{"formula": "a free-standing (010) film of 3 cation layers cut from polar orthorhombic (Pca21) ZrO2", "case": "polar axis c, bare", "xc": "PBEsol on r2SCAN+rVV10 geometries", "remark": "not checked against measurements; it may have no barrier to the lower form; only metastable", "surface energy (mean of both faces) [J/m²]": 1.99, "energy relative to the bulk monoclinic (P21/c) phase [meV per cation]": 1161.2, "magnitude of the difference between its faces' vacuum levels [eV]": 0.30}
{"formula": "unsupported (110) nanosheet comprising 3 cationic layers of m-HfO₂ (P21/c)", "case": "without adsorbed species", "xc": "one-shot HSE06 on r2SCAN+rVV10 orbitals and geometries", "remark": "not checked against measurements; it may have no barrier to the lower form; only metastable", "surface energy (mean of both faces) [J/m²]": 1.85, "energy relative to the bulk monoclinic (P21/c) phase [meV per cation]": 1461.5}
{"formula": "a free-standing (010) film of 6 cation layers cut from monoclinic (P21/c) Hf0.5Zr0.5O2", "case": "Hf and Zr in alternate planes, with 3 H2O taken up on each face per 27 Å² cell", "xc": "HSE06 on r2SCAN+rVV10 geometries", "remark": "the same calculation in r2SCAN+rVV10 missed its lab check", "surface energy (mean of both faces, relative to the crystal and free H2O at 0 K) [J/m²]": -0.40, "energy change from the bare film (per H2O taken up, negative if favorable) [eV]": -0.971}
{"formula": "Pd₂Si (palladium silicide)", "sg": "P6̄2m, No. 189", "case": "(101̄1)-oriented surface, outer planes as cut: Pd/Pd/Pd/Si at depths of 0.0/0.3/0.8/1.0 Å", "xc": "RPBE//rev-vdW-DF2", "remark": "not checked against measurements", "surface energy (at mid-range chemical potentials) [J/m²]": 1.23}
{"formula": "NiSi2", "case": "(021) surface, fluorite structure, unreconstructed, terrace ending in a whole Si-Ni-Si layer, vicinal to (111), lowest-energy edge termination in PBEsol at midway chemical potentials, whose least coordinated atom is Si with 6 neighbours, with 1 more Si atom per period than the crystal and its terraces would have", "xc": "r2SCAN+rVV10 on rescaled PBEsol geometries", "remark": "not checked against measurements", "surface energy (chemical potentials midway between the pure elements' limits) [J/m²]": 1.68}
{"formula": "isolated slab of 16 cation layers cleaved from bulk rutile SnO₂ (P42/mnm) along the (001) plane", "case": "without adsorbed species", "xc": "one-shot HSE06 on r2SCAN+rVV10 orbitals and geometries", "remark": "not checked against measurements", "surface energy (mean of both faces) [J/m²]": 2.05, "energy relative to the bulk rutile (P42/mnm) phase [meV per cation]": 360.8}
{"formula": "isolated slab of 4 cation layers cleaved from bulk rutile TiO₂ (P42/mnm) along the (101) plane", "case": "without adsorbed species", "xc": "r2SCAN+rVV10", "remark": "not checked against measurements", "surface energy (mean of both faces) [J/m²]": 1.43, "magnitude of the difference between its faces' vacuum levels [eV]": 0.00}
{"formula": "NiSi (nickel monosilicide)", "sg": "Pnma, No. 62", "case": "(001)-oriented surface, outer planes as cut: Si/Si/Ni/Ni at depths of 0.0/0.9/1.5/2.2 Å, axes: 5.2 × 3.4 × 5.6 Å", "xc": "rev-vdW-DF2", "remark": "not checked against measurements", "surface energy (at mid-range chemical potentials) [J/m²]": 2.05, "surface energy (Si-poor limit) [J/m²]": 2.22, "surface energy (Si-rich limit) [J/m²]": 1.88}
{"formula": "a free-standing (01-12) film of 10 cation layers cut from α (corundum, R-3c) Al2O3", "case": "indexed on a 4.8 × 4.8 × 13.0 Å cell, bare", "xc": "r2SCAN+rVV10", "remark": "not checked against measurements", "surface energy (mean of both faces) [J/m²]": 2.19, "energy relative to the bulk α (corundum, R-3c) phase [meV per cation]": 332.0, "magnitude of the difference between its faces' vacuum levels [eV]": 0.00}
{"formula": "unsupported (0001) slab of corundum-type α-Ga₂O₃ (space group R3̄c) containing 6 cation layers", "case": "indices based on a 5.0 × 5.0 × 13.4 Å unit cell, bare surfaces", "xc": "LDA on r2SCAN+rVV10 geometries", "remark": "not checked against measurements", "surface energy (mean of both faces) [J/m²]": 1.29, "energy relative to the bulk β (C2/m) phase [meV per cation]": 284.1, "energy of the crystal that it was cut from relative to the bulk β (C2/m) phase [meV per cation]": -6.1, "magnitude of the difference between its faces' vacuum levels [eV]": 0.01}
{"formula": "RuAl (ruthenium aluminide)", "sg": "Pm3̄m, No. 221", "case": "(301)-oriented surface, unreconstructed, vicinal to Al-ended (100), lowest-energy edge termination in PBEsol at midway chemical potentials, whose least coordinated atom is Al with 6 neighbours, with 0.5 more Al atoms per period than the crystal and its terraces would have", "xc": "RPBE on rescaled PBEsol geometries", "remark": "not checked against measurements", "surface energy (chemical potentials midway between the pure elements' limits) [J/m²]": 1.58}
{"formula": "Al₃Ti (titanium trialuminide)", "sg": "I4/mmm, No. 139", "case": "(110)-oriented surface, outer planes as cut: Al2/AlTi/Al2/AlTi at depths of 0.0/1.4/2.7/4.1 Å, axes: 3.8 × 3.8 × 8.6 Å", "xc": "optB88-vdW//rev-vdW-DF2", "remark": "not checked against measurements", "surface energy (at mid-range chemical potentials) [J/m²]": 1.31}